LiNbO3-type FeInO3 by SevenNet-l3i5 (machine-learned potential) (remark: not the ground state) => frequency of the lowest Γ-point optical mode (negative values denote imaginary frequencies) 123.3 cm^-1